Relaxed structures from a DFT study of C on Si's site at the C core of the basal 90° Shockley partial in SiC (P63mc)

They can include metastable forms and reference structures, such as a clean host or a free molecule. Learned potentials proposed many of the starting structures, and made any amorphous part.

The defect in the dipole's cell (C449Si447), relaxed in r2SCAN:
896
Lattice="19.5304 -20.1947 -1.4829 17.7455 20.1947 1.5496 0 0 12.3107" pbc="T T T"
C 7.016 -2.971 -0.07
Si 5.337 -2.254 -0.094
C 19.106 -17.97 -0.036
Si 20.905 -17.346 -0.035
C 20.987 -15.452 -0.011
C 15.69 -15.424 -0.015
Si 17.464 -14.801 -0.009
Si 22.78 -14.83 -0.004
C 17.5 -12.907 0.013
C 22.816 -12.924 0.022
Si 15.737 -12.274 0.014
Si 21.043 -12.287 0.02
Si 26.394 -12.324 0.044
C 10.429 -10.413 0.025
C 15.735 -10.393 0.033
C 21.052 -10.391 0.039
Si 13.962 -9.775 0.034
Si 19.272 -9.759 0.041
Si 24.621 -9.752 0.048
C 8.648 -7.948 0.009
Si 10.419 -7.351 0.041
C 31.812 -5.319 0.026
Si 6.937 -4.845 -0.023
Si 28.179 -4.577 0.035
C 33.736 -2.812 -0.008
C 28.168 -2.603 0
Si 31.968 -2.15 -0.024
C 26.401 -10.403 0.051
C 13.939 -7.895 0.054
C 19.249 -7.862 0.06
C 24.616 -7.834 0.064
C 29.973 -7.829 0.05
Si 15.693 -7.253 0.062
Si 21.021 -7.231 0.066
Si 26.399 -7.181 0.065
C 10.412 -5.502 0.069
C 15.638 -5.366 0.088
C 20.965 -5.338 0.087
C 26.382 -5.258 0.08
Si 12.136 -4.812 0.086
Si 17.386 -4.723 0.091
Si 22.735 -4.693 0.094
C 12.085 -2.928 0.126
C 17.267 -2.83 0.114
C 22.616 -2.799 0.124
Si 15.47 -2.212 0.123
Si 20.788 -2.186 0.118
Si 26.223 -2.076 0.131
C 20.57 -0.303 0.137
Si 18.763 0.325 0.127
Si 10.342 -2.366 0.197
C 15.236 -0.328 0.15
Si 13.413 0.301 0.173
Si 24.044 0.369 0.194
C 25.839 -0.22 0.3
C 9.986 -0.467 0.629
C 8.387 -0.529 1.125
C 29.621 -0.195 1.301
Si 7.908 -2.373 1.448
C 2.937 -0.319 1.412
Si 4.769 0.289 1.371
Si 31.412 0.386 1.423
C 4.947 2.179 1.431
Si 6.79 2.756 1.44
Si 18.248 -17.333 1.506
C 23.662 -15.475 1.53
C 18.33 -15.441 1.526
Si 14.834 -14.775 1.527
Si 20.113 -14.813 1.531
C 14.857 -12.892 1.549
Si 7.768 -7.346 1.542
C 7.782 -5.49 1.526
C 4.438 -2.877 1.453
C 30.999 -2.76 1.528
Si 2.715 -2.214 1.453
Si 34.671 -2.185 1.524
Si 29.208 -2.051 1.499
C 34.882 -0.291 1.487
Si 36.686 0.333 1.5
C 31.587 2.275 1.497
Si 33.362 2.882 1.51
Si 28.167 3.021 1.524
C 6.827 4.665 1.494
C 28.18 4.87 1.54
Si 29.949 5.452 1.538
C 12.207 9.772 1.549
Si 10.43 10.433 1.542
Si 15.777 10.407 1.55
C 15.8 12.309 1.529
C 21.101 12.285 1.535
Si 17.585 12.932 1.527
Si 22.873 12.89 1.538
Si 12.242 12.972 1.527
C 17.645 14.824 1.506
C 22.911 14.766 1.516
Si 14.099 15.484 1.502
Si 19.436 15.452 1.503
C 19.556 17.349 1.472
Si 17.812 17.995 1.471
C 25.491 -12.953 1.575
C 20.152 -12.913 1.554
Si 13.092 -12.269 1.551
Si 18.384 -12.282 1.555
Si 23.715 -12.299 1.566
C 13.088 -10.402 1.569
C 18.388 -10.392 1.575
C 23.727 -10.393 1.583
Si 11.313 -9.803 1.568
Si 16.613 -9.762 1.576
Si 21.943 -9.756 1.583
Si 27.293 -9.753 1.593
C 11.3 -7.941 1.58
C 16.585 -7.871 1.597
C 21.927 -7.851 1.601
C 27.296 -7.823 1.6
Si 13.05 -7.291 1.595
Si 18.349 -7.24 1.602
Si 23.707 -7.212 1.606
Si 29.079 -7.174 1.588
C 13.011 -5.416 1.622
C 18.29 -5.352 1.625
C 23.663 -5.312 1.627
C 29.092 -5.238 1.575
Si 9.544 -4.908 1.608
Si 14.738 -4.737 1.628
Si 20.049 -4.712 1.63
Si 30.924 -4.661 1.562
Si 25.444 -4.647 1.63
C 10.583 1.883 1.633
C 15.938 2.206 1.644
C 21.248 2.23 1.644
C 26.431 2.39 1.637
Si 12.319 2.737 1.638
Si 17.702 2.839 1.636
Si 22.987 2.877 1.644
C 12.233 4.647 1.598
C 17.616 4.727 1.609
C 22.922 4.761 1.61
Si 8.637 5.262 1.559
Si 14.02 5.321 1.599
Si 19.381 5.366 1.606
Si 24.664 5.432 1.596
C 8.641 7.202 1.553
C 13.991 7.232 1.576
C 19.341 7.259 1.583
C 24.644 7.302 1.578
C 29.955 7.322 1.559
Si 12.204 7.857 1.567
Si 17.56 7.88 1.578
Si 22.87 7.896 1.58
Si 28.18 7.924 1.563
C 17.551 9.771 1.557
C 22.858 9.768 1.564
Si 21.09 10.398 1.557
Si 26.398 10.384 1.568
C 9.565 -3.079 1.673
C 14.621 -2.833 1.657
C 19.927 -2.819 1.654
C 25.349 -2.747 1.668
Si 12.82 -2.224 1.672
Si 18.116 -2.198 1.654
Si 23.483 -2.157 1.668
C 12.404 -0.288 1.714
C 17.907 -0.313 1.666
C 23.215 -0.279 1.719
C 10.843 0.254 1.663
Si 16.09 0.314 1.676
Si 21.414 0.339 1.68
Si 26.622 0.544 1.882
Si 7.515 0.195 2.756
Si 28.833 0.548 2.805
C 5.628 -0.365 2.878
C 19.107 -17.97 3.042
Si 20.906 -17.347 3.042
Si 6.937 -4.849 3.049
C 7.017 -2.976 2.996
Si 5.338 -2.255 2.978
C 32.238 -0.263 2.976
Si 2.078 0.32 2.959
Si 34.038 0.349 3.021
C 7.703 2.085 2.966
C 2.246 2.212 2.982
C 34.207 2.24 3.047
C 29.009 2.395 3.041
Si 4.063 2.822 2.977
Si 30.768 2.944 3.043
Si 5.936 5.324 3.032
C 14.976 14.84 3.045
C 20.29 14.807 3.047
Si 22.071 15.423 3.045
Si 16.779 15.465 3.041
C 16.896 17.363 3.015
C 20.987 -15.452 3.066
C 15.69 -15.424 3.062
Si 17.464 -14.801 3.068
Si 22.78 -14.83 3.073
C 17.5 -12.907 3.09
C 22.817 -12.924 3.099
Si 15.737 -12.274 3.091
Si 21.043 -12.287 3.098
Si 26.394 -12.325 3.119
C 10.429 -10.413 3.103
C 15.735 -10.393 3.111
C 21.053 -10.391 3.117
C 26.402 -10.404 3.128
Si 13.962 -9.774 3.112
Si 19.272 -9.759 3.118
Si 24.621 -9.752 3.126
C 8.648 -7.949 3.087
C 13.938 -7.895 3.13
C 19.249 -7.862 3.137
C 24.616 -7.834 3.141
C 29.973 -7.829 3.128
Si 10.419 -7.35 3.119
Si 15.692 -7.252 3.137
Si 21.021 -7.23 3.143
Si 26.399 -7.18 3.143
C 10.409 -5.501 3.145
C 31.812 -5.319 3.104
Si 28.179 -4.577 3.113
C 33.736 -2.812 3.069
C 28.169 -2.602 3.078
Si 31.968 -2.15 3.053
Si 9.578 2.599 3.119
C 9.549 4.57 3.097
C 14.937 4.709 3.145
C 20.276 4.738 3.15
C 25.546 4.833 3.136
C 30.813 4.818 3.072
Si 11.324 5.278 3.126
Si 16.711 5.354 3.142
Si 22.031 5.382 3.145
Si 27.301 5.468 3.09
C 11.313 7.207 3.106
C 16.672 7.252 3.119
C 21.997 7.268 3.122
C 27.296 7.328 3.1
Si 9.534 7.854 3.09
Si 14.885 7.87 3.112
Si 20.221 7.884 3.118
Si 25.521 7.915 3.113
C 9.538 9.78 3.081
C 14.882 9.77 3.091
C 20.208 9.768 3.099
C 25.512 9.775 3.107
Si 13.105 10.413 3.085
Si 18.439 10.404 3.092
Si 23.739 10.388 3.1
C 13.127 12.326 3.068
C 18.458 12.3 3.07
C 23.741 12.261 3.082
Si 14.92 12.943 3.065
Si 20.235 12.919 3.069
C 15.636 -5.365 3.16
C 20.965 -5.338 3.164
C 26.383 -5.258 3.157
Si 12.13 -4.802 3.162
Si 17.384 -4.722 3.166
Si 22.735 -4.693 3.172
C 12.068 -2.909 3.207
C 17.262 -2.829 3.188
C 22.616 -2.799 3.202
Si 10.302 -2.37 3.239
Si 15.46 -2.21 3.196
Si 20.787 -2.186 3.195
Si 26.223 -2.076 3.209
C 15.201 -0.327 3.204
C 20.569 -0.302 3.214
Si 13.351 0.301 3.248
Si 18.761 0.324 3.202
C 13.249 2.182 3.197
C 18.604 2.217 3.179
C 23.867 2.26 3.189
Si 15.021 2.819 3.18
Si 20.356 2.852 3.178
Si 25.57 2.971 3.174
Si 24.045 0.369 3.272
C 25.839 -0.22 3.378
C 9.838 -0.604 3.605
C 8.293 -0.566 4.213
C 29.622 -0.195 4.379
Si 4.767 0.288 4.445
C 4.44 -2.877 4.529
Si 7.881 -2.397 4.534
Si 2.716 -2.215 4.53
C 2.936 -0.32 4.49
Si 31.412 0.386 4.501
C 4.947 2.179 4.506
Si 6.791 2.757 4.514
C 19.556 17.349 4.549
Si 17.812 17.995 4.548
C 18.01 19.891 4.52
Si 18.248 -17.333 4.583
C 23.663 -15.474 4.607
C 18.331 -15.441 4.604
Si 14.834 -14.775 4.605
Si 20.113 -14.813 4.609
C 14.857 -12.892 4.627
C 20.153 -12.913 4.632
Si 13.092 -12.269 4.629
Si 18.384 -12.282 4.633
Si 23.716 -12.298 4.643
C 13.087 -10.402 4.646
Si 11.313 -9.802 4.645
Si 7.766 -7.348 4.619
C 7.777 -5.493 4.604
Si 30.924 -4.661 4.64
C 30.999 -2.76 4.606
Si 34.671 -2.185 4.602
Si 29.208 -2.051 4.576
C 34.882 -0.291 4.565
Si 36.687 0.333 4.577
C 31.588 2.275 4.574
Si 33.362 2.882 4.588
Si 28.167 3.021 4.602
C 6.828 4.665 4.567
C 28.179 4.87 4.618
Si 8.64 5.257 4.624
Si 29.949 5.452 4.616
C 8.643 7.2 4.624
C 29.955 7.322 4.637
Si 12.205 7.858 4.643
Si 28.18 7.924 4.641
C 12.207 9.773 4.625
C 17.551 9.771 4.634
C 22.857 9.767 4.641
Si 10.43 10.433 4.619
Si 15.777 10.406 4.627
Si 21.09 10.398 4.634
Si 26.398 10.383 4.645
C 15.8 12.309 4.607
C 21.1 12.284 4.613
Si 17.585 12.931 4.605
Si 22.872 12.889 4.615
Si 12.242 12.972 4.604
C 17.645 14.824 4.584
C 22.91 14.765 4.592
Si 14.099 15.484 4.58
Si 19.436 15.452 4.58
C 25.492 -12.951 4.652
C 18.388 -10.392 4.652
C 23.727 -10.392 4.66
Si 16.612 -9.761 4.653
Si 21.943 -9.756 4.66
Si 27.292 -9.752 4.67
C 11.3 -7.94 4.658
C 16.585 -7.87 4.673
C 21.927 -7.851 4.679
C 27.296 -7.822 4.678
Si 13.05 -7.29 4.671
Si 18.349 -7.24 4.679
Si 23.706 -7.211 4.683
Si 29.079 -7.174 4.666
C 13.013 -5.414 4.696
C 18.29 -5.352 4.7
C 23.663 -5.311 4.704
C 29.092 -5.238 4.653
Si 9.539 -4.912 4.686
Si 14.746 -4.745 4.706
Si 20.049 -4.712 4.707
Si 25.444 -4.647 4.707
C 14.641 -2.853 4.736
C 19.926 -2.819 4.73
C 25.349 -2.747 4.745
Si 18.114 -2.199 4.728
Si 23.483 -2.157 4.745
C 17.899 -0.314 4.736
Si 16.077 0.311 4.743
C 10.519 2.076 4.726
C 15.936 2.203 4.721
C 21.248 2.23 4.721
C 26.431 2.39 4.715
Si 12.305 2.772 4.721
Si 17.7 2.837 4.714
Si 22.987 2.877 4.722
C 12.24 4.671 4.679
C 17.615 4.726 4.686
C 22.922 4.761 4.687
Si 14.023 5.331 4.678
Si 19.38 5.365 4.683
Si 24.664 5.432 4.673
C 13.994 7.238 4.654
C 19.34 7.258 4.66
C 24.644 7.302 4.656
Si 17.56 7.88 4.655
Si 22.87 7.895 4.657
C 9.551 -3.088 4.752
Si 12.857 -2.25 4.755
C 12.56 -0.371 4.829
C 23.215 -0.279 4.797
Si 21.414 0.339 4.756
Si 10.7 0.188 4.961
Si 26.622 0.544 4.96
Si 7.489 0.2 5.838
Si 28.832 0.548 5.883
C 5.618 -0.362 5.962
Si 2.078 0.319 6.037
C 7.689 2.1 6.049
C 19.107 -17.97 6.12
Si 20.906 -17.347 6.12
C 20.988 -15.452 6.144
C 15.691 -15.423 6.14
Si 17.464 -14.801 6.146
Si 6.933 -4.853 6.13
C 7.006 -2.984 6.085
C 33.737 -2.812 6.147
Si 5.332 -2.254 6.059
Si 31.968 -2.15 6.131
C 32.239 -0.263 6.054
Si 34.038 0.349 6.099
C 2.247 2.211 6.059
C 34.208 2.24 6.125
C 29.009 2.395 6.119
Si 4.063 2.823 6.053
Si 30.768 2.944 6.121
C 30.813 4.818 6.149
Si 5.937 5.326 6.109
C 13.126 12.327 6.146
C 18.458 12.3 6.148
Si 14.92 12.943 6.142
Si 20.235 12.919 6.147
C 14.976 14.84 6.122
C 20.29 14.807 6.124
Si 22.071 15.422 6.122
Si 16.779 15.465 6.118
C 16.896 17.363 6.092
Si 22.781 -14.83 6.151
C 17.5 -12.907 6.168
C 22.818 -12.924 6.177
Si 15.737 -12.274 6.169
Si 21.044 -12.287 6.175
Si 26.391 -12.319 6.199
C 10.429 -10.412 6.181
C 15.735 -10.393 6.188
C 21.053 -10.391 6.195
C 26.4 -10.4 6.206
Si 13.962 -9.774 6.189
Si 19.272 -9.759 6.195
Si 24.62 -9.75 6.204
C 8.647 -7.949 6.165
C 13.938 -7.895 6.207
C 19.248 -7.862 6.215
C 24.615 -7.833 6.219
C 29.972 -7.829 6.205
Si 10.418 -7.352 6.197
Si 15.693 -7.255 6.215
Si 21.021 -7.23 6.22
Si 26.399 -7.18 6.22
C 10.41 -5.504 6.224
C 15.64 -5.371 6.239
C 20.965 -5.338 6.241
C 26.382 -5.258 6.235
C 31.812 -5.319 6.181
Si 12.134 -4.811 6.241
Si 17.388 -4.725 6.244
Si 22.735 -4.693 6.249
Si 28.179 -4.577 6.19
C 28.168 -2.603 6.156
Si 9.547 2.685 6.212
C 9.533 4.618 6.192
C 14.938 4.711 6.223
C 20.276 4.738 6.227
C 25.546 4.833 6.213
Si 11.323 5.294 6.207
Si 16.711 5.354 6.22
Si 22.031 5.382 6.222
Si 27.301 5.468 6.168
C 11.313 7.217 6.186
C 16.673 7.252 6.197
C 21.997 7.268 6.2
C 27.296 7.328 6.178
Si 9.533 7.856 6.167
Si 14.886 7.873 6.19
Si 20.221 7.884 6.196
Si 25.521 7.914 6.191
C 9.537 9.782 6.157
C 14.883 9.772 6.169
C 20.208 9.768 6.176
C 25.512 9.775 6.185
Si 13.105 10.414 6.162
Si 18.439 10.404 6.169
Si 23.738 10.387 6.178
C 23.739 12.26 6.159
C 12.077 -2.926 6.287
C 17.271 -2.832 6.267
C 22.616 -2.799 6.279
Si 10.312 -2.4 6.316
Si 15.474 -2.216 6.276
Si 20.787 -2.187 6.271
Si 26.223 -2.076 6.287
C 15.244 -0.331 6.299
C 20.567 -0.303 6.289
Si 13.419 0.283 6.341
Si 18.758 0.323 6.276
Si 24.044 0.369 6.349
C 13.246 2.174 6.27
C 18.604 2.216 6.256
C 23.866 2.26 6.267
Si 15.02 2.82 6.256
Si 20.356 2.851 6.255
Si 25.57 2.971 6.252
C 25.839 -0.22 6.455
C 9.888 -0.57 6.625
C 8.306 -0.557 7.276
C 29.622 -0.195 7.457
Si 4.762 0.291 7.526
C 4.437 -2.876 7.61
Si 7.888 -2.39 7.608
Si 2.714 -2.214 7.61
C 2.934 -0.319 7.57
C 34.883 -0.291 7.643
Si 31.412 0.386 7.579
C 4.943 2.182 7.587
Si 6.783 2.764 7.594
C 6.824 4.673 7.648
C 19.557 17.349 7.627
Si 17.813 17.995 7.626
C 18.01 19.891 7.598
Si 18.248 -17.333 7.661
C 23.662 -15.474 7.687
C 18.331 -15.441 7.681
Si 14.834 -14.775 7.682
Si 20.113 -14.813 7.686
C 14.857 -12.892 7.704
C 20.153 -12.913 7.71
C 25.491 -12.949 7.731
Si 13.092 -12.269 7.706
Si 18.384 -12.282 7.71
Si 23.715 -12.298 7.722
C 13.087 -10.402 7.724
C 18.388 -10.393 7.73
C 23.726 -10.391 7.738
Si 11.312 -9.802 7.724
Si 16.613 -9.762 7.731
Si 21.943 -9.755 7.738
Si 27.292 -9.751 7.748
C 11.299 -7.939 7.738
Si 7.766 -7.348 7.698
Si 13.051 -7.293 7.749
Si 29.079 -7.173 7.744
C 7.779 -5.492 7.684
C 29.092 -5.238 7.731
Si 30.924 -4.661 7.717
C 30.999 -2.76 7.683
Si 34.671 -2.185 7.68
Si 29.208 -2.051 7.654
Si 36.688 0.333 7.655
C 31.588 2.275 7.652
Si 33.362 2.882 7.666
Si 28.167 3.021 7.68
C 28.179 4.87 7.696
Si 8.63 5.283 7.712
Si 29.949 5.453 7.694
C 8.639 7.215 7.707
C 13.994 7.24 7.732
C 19.341 7.258 7.738
C 24.644 7.302 7.734
C 29.955 7.322 7.714
Si 12.206 7.863 7.722
Si 17.56 7.88 7.733
Si 22.87 7.895 7.735
Si 28.18 7.924 7.719
C 12.207 9.776 7.704
C 17.551 9.771 7.712
C 22.857 9.767 7.719
Si 10.429 10.434 7.697
Si 15.777 10.407 7.705
Si 21.089 10.397 7.712
Si 26.397 10.383 7.723
C 15.8 12.309 7.684
C 21.099 12.283 7.691
Si 17.585 12.932 7.683
Si 22.871 12.887 7.693
Si 12.242 12.972 7.682
C 17.645 14.824 7.661
C 22.907 14.763 7.671
Si 14.099 15.484 7.657
Si 19.436 15.452 7.658
C 16.586 -7.872 7.751
C 21.927 -7.851 7.756
C 27.296 -7.822 7.756
Si 18.35 -7.241 7.757
Si 23.706 -7.211 7.761
C 13.015 -5.419 7.776
C 18.291 -5.353 7.779
C 23.663 -5.311 7.782
Si 9.54 -4.911 7.765
Si 14.749 -4.748 7.784
Si 20.051 -4.713 7.785
Si 25.444 -4.647 7.785
C 9.557 -3.082 7.835
C 14.647 -2.856 7.814
C 19.93 -2.82 7.808
C 25.348 -2.747 7.823
Si 12.863 -2.256 7.833
Si 18.121 -2.2 7.807
Si 23.482 -2.157 7.823
C 17.914 -0.315 7.819
Si 16.103 0.311 7.828
Si 21.412 0.338 7.834
C 10.515 2.086 7.8
C 15.939 2.204 7.798
C 21.248 2.23 7.798
C 26.43 2.39 7.793
Si 12.306 2.771 7.796
Si 17.702 2.838 7.791
Si 22.986 2.877 7.799
C 12.24 4.673 7.755
C 17.616 4.727 7.764
C 22.922 4.761 7.765
Si 14.023 5.333 7.755
Si 19.381 5.366 7.761
Si 24.664 5.432 7.751
C 12.575 -0.373 7.91
C 23.213 -0.279 7.874
Si 26.622 0.544 8.038
Si 10.706 0.189 8.054
Si 7.497 0.207 8.917
C 5.625 -0.36 9.038
Si 28.832 0.548 8.96
Si 5.335 -2.253 9.137
C 32.239 -0.263 9.131
Si 2.079 0.32 9.118
C 7.691 2.105 9.125
C 2.246 2.212 9.138
Si 4.061 2.823 9.134
C 19.106 -17.97 9.198
Si 20.905 -17.346 9.199
C 20.987 -15.452 9.222
C 15.69 -15.423 9.217
Si 17.464 -14.801 9.223
Si 22.78 -14.829 9.229
C 17.5 -12.907 9.245
Si 15.737 -12.274 9.247
C 8.648 -7.947 9.243
Si 6.936 -4.849 9.208
C 7.014 -2.976 9.162
C 33.737 -2.812 9.225
C 28.168 -2.603 9.233
Si 31.968 -2.15 9.209
Si 34.038 0.349 9.176
C 34.208 2.24 9.202
C 29.009 2.395 9.196
Si 30.768 2.944 9.199
C 30.813 4.818 9.227
Si 5.935 5.328 9.189
Si 27.301 5.468 9.246
Si 9.532 7.859 9.248
C 9.537 9.783 9.237
C 14.883 9.772 9.247
Si 13.105 10.415 9.241
Si 18.439 10.404 9.247
C 13.126 12.327 9.224
C 18.458 12.3 9.226
C 23.739 12.26 9.237
Si 14.92 12.944 9.22
Si 20.235 12.919 9.225
C 14.976 14.84 9.2
C 20.29 14.807 9.202
Si 22.071 15.422 9.201
Si 16.779 15.465 9.196
C 16.897 17.363 9.17
C 22.817 -12.923 9.255
Si 21.043 -12.287 9.253
Si 26.392 -12.322 9.279
C 10.429 -10.413 9.259
C 15.736 -10.394 9.266
C 21.052 -10.391 9.272
C 26.401 -10.402 9.284
Si 13.962 -9.775 9.267
Si 19.272 -9.759 9.273
Si 24.62 -9.751 9.281
C 13.939 -7.896 9.286
C 19.248 -7.862 9.293
C 24.615 -7.833 9.297
C 29.973 -7.828 9.283
Si 10.418 -7.348 9.277
Si 15.694 -7.255 9.294
Si 21.021 -7.231 9.299
Si 26.399 -7.18 9.298
C 10.409 -5.495 9.306
C 15.641 -5.372 9.318
C 20.965 -5.338 9.32
C 26.382 -5.258 9.313
C 31.812 -5.318 9.259
Si 12.137 -4.812 9.32
Si 17.389 -4.725 9.322
Si 22.735 -4.693 9.327
Si 28.179 -4.577 9.268
C 17.274 -2.833 9.345
C 13.251 2.174 9.345
C 18.606 2.216 9.334
C 23.866 2.26 9.344
Si 9.55 2.693 9.287
Si 15.024 2.821 9.332
Si 20.357 2.852 9.332
Si 25.57 2.971 9.329
C 9.533 4.624 9.27
C 14.939 4.712 9.3
C 20.277 4.738 9.305
C 25.546 4.833 9.291
Si 11.324 5.297 9.284
Si 16.713 5.355 9.297
Si 22.032 5.382 9.3
C 11.313 7.219 9.263
C 16.673 7.253 9.274
C 21.997 7.268 9.278
C 27.296 7.328 9.256
Si 14.887 7.873 9.268
Si 20.221 7.884 9.274
Si 25.521 7.915 9.269
C 20.208 9.768 9.254
C 25.512 9.775 9.263
Si 23.738 10.387 9.256
C 12.082 -2.927 9.365
C 22.616 -2.799 9.357
Si 10.32 -2.399 9.402
Si 15.479 -2.216 9.353
Si 20.788 -2.187 9.351
Si 26.223 -2.076 9.364
C 15.255 -0.331 9.377
C 20.57 -0.303 9.37
Si 13.432 0.284 9.415
Si 18.764 0.324 9.358
Si 24.043 0.369 9.427
C 25.838 -0.22 9.533
C 9.899 -0.568 9.716
C 8.319 -0.551 10.354
C 29.622 -0.195 10.534
C 2.94 -0.319 10.649
Si 4.772 0.29 10.607
Si 18.247 -17.333 10.739
C 4.44 -2.875 10.688
Si 7.889 -2.382 10.688
Si 2.716 -2.214 10.688
Si 29.208 -2.051 10.732
C 34.882 -0.291 10.72
Si 36.686 0.333 10.733
Si 31.412 0.386 10.656
C 4.945 2.18 10.666
C 31.588 2.275 10.73
Si 6.785 2.762 10.673
Si 33.362 2.882 10.743
C 6.825 4.67 10.728
C 17.645 14.824 10.739
C 22.91 14.765 10.749
Si 14.099 15.484 10.735
Si 19.436 15.452 10.736
C 19.556 17.349 10.706
Si 17.813 17.995 10.704
C 18.011 19.891 10.678
C 23.661 -15.474 10.764
C 18.33 -15.441 10.759
Si 14.834 -14.775 10.76
Si 20.113 -14.812 10.764
C 25.491 -12.952 10.81
C 14.857 -12.892 10.782
C 20.152 -12.913 10.787
Si 13.092 -12.269 10.784
Si 18.384 -12.282 10.788
Si 23.715 -12.298 10.8
C 13.088 -10.402 10.802
C 18.388 -10.392 10.808
C 23.726 -10.392 10.816
Si 11.313 -9.802 10.801
Si 16.613 -9.762 10.81
Si 21.943 -9.756 10.816
Si 27.293 -9.752 10.826
C 11.301 -7.94 10.813
C 16.585 -7.871 10.831
C 21.927 -7.851 10.834
C 27.296 -7.823 10.833
Si 7.769 -7.342 10.776
Si 13.052 -7.293 10.827
Si 18.35 -7.241 10.836
Si 23.706 -7.211 10.839
Si 29.079 -7.173 10.821
C 7.783 -5.484 10.763
C 29.092 -5.238 10.809
Si 30.924 -4.661 10.795
C 30.999 -2.76 10.761
Si 34.67 -2.185 10.757
Si 28.167 3.021 10.757
C 12.243 4.676 10.83
C 17.617 4.728 10.842
C 22.922 4.761 10.843
C 28.179 4.87 10.773
Si 8.633 5.271 10.796
Si 14.025 5.334 10.832
Si 19.381 5.366 10.839
Si 24.664 5.432 10.829
Si 29.949 5.453 10.771
C 8.641 7.207 10.789
C 13.994 7.24 10.809
C 19.341 7.259 10.816
C 24.644 7.302 10.811
C 29.955 7.322 10.792
Si 12.205 7.861 10.801
Si 17.56 7.881 10.811
Si 22.87 7.896 10.813
Si 28.18 7.924 10.796
C 12.207 9.775 10.782
C 17.551 9.772 10.79
C 22.857 9.768 10.797
Si 10.43 10.434 10.775
Si 15.777 10.407 10.783
Si 21.09 10.398 10.79
Si 26.398 10.384 10.801
C 15.8 12.309 10.763
C 21.101 12.284 10.768
Si 17.585 12.932 10.761
Si 22.872 12.889 10.771
Si 12.242 12.973 10.76
C 13.017 -5.419 10.854
C 18.291 -5.352 10.858
C 23.663 -5.311 10.86
Si 9.544 -4.896 10.852
Si 14.749 -4.747 10.861
Si 20.05 -4.713 10.864
Si 25.444 -4.647 10.863
C 9.564 -3.054 10.931
C 14.649 -2.854 10.89
C 19.928 -2.82 10.887
C 25.349 -2.747 10.901
Si 12.869 -2.255 10.908
Si 18.119 -2.2 10.887
Si 23.483 -2.157 10.901
C 17.912 -0.314 10.901
Si 16.099 0.313 10.909
Si 21.414 0.339 10.913
C 10.527 2.089 10.865
C 15.942 2.205 10.875
C 21.248 2.23 10.877
C 26.43 2.39 10.87
Si 12.314 2.779 10.868
Si 17.704 2.839 10.868
Si 22.987 2.877 10.877
C 12.586 -0.371 10.977
C 23.215 -0.279 10.952
Si 10.739 0.206 11.131
Si 26.622 0.544 11.115
Si 7.52 0.203 12.004
Si 28.832 0.548 12.038
C 5.641 -0.363 12.121
C 32.238 -0.263 12.209
Si 2.078 0.32 12.194
C 7.695 2.098 12.2
C 2.246 2.212 12.216
Si 4.062 2.823 12.212
C 16.896 17.363 12.248
Si 34.038 0.349 12.254
C 34.207 2.24 12.28
C 29.009 2.395 12.274
Si 30.768 2.944 12.276
C 30.813 4.818 12.304
Si 5.936 5.325 12.268
Si 27.301 5.468 12.324
C 11.313 7.21 12.341
C 27.296 7.328 12.333
Si 9.533 7.856 12.327
Si 14.885 7.87 12.346
Si 25.521 7.915 12.346
C 9.538 9.781 12.315
C 14.883 9.77 12.326
C 20.208 9.768 12.332
C 25.512 9.776 12.341
Si 13.105 10.414 12.319
Si 18.439 10.404 12.325
Si 23.739 10.389 12.333
C 13.127 12.326 12.302
C 18.458 12.3 12.303
C 23.742 12.263 12.315
Si 14.92 12.944 12.298
Si 20.235 12.919 12.303
C 14.976 14.84 12.278
C 20.29 14.808 12.28
Si 22.072 15.423 12.279
Si 16.779 15.465 12.274
C 13.26 2.181 12.413
C 18.605 2.217 12.413
C 23.866 2.26 12.422
Si 9.562 2.642 12.368
Si 15.029 2.824 12.407
Si 20.357 2.852 12.411
Si 25.57 2.971 12.407
C 9.542 4.593 12.357
C 14.94 4.712 12.377
C 20.277 4.738 12.383
C 25.546 4.833 12.369
Si 11.324 5.284 12.363
Si 16.713 5.356 12.375
Si 22.032 5.383 12.378
C 16.673 7.253 12.352
C 21.997 7.269 12.355
Si 20.221 7.885 12.352
C 18.01 19.891 13.754
